Computed values

According to DFT (r2SCAN), Hf2Ta3VC6(100) surface (C2/m) (slab thickness = 14.1 Å) has an E_vac − EF of 3.46 eV. At the WC level, Zr3Ti2Ag(110) surface (P4/mmm) (slab thickness = 10.8 Å) shows an E_vac − EF of 3.32 eV.